DFT results

crystal; space group; functional; compression modulus [GPa]
Sr2ZnMnO2S2; P3m1; r2SCAN meta-GGA; 68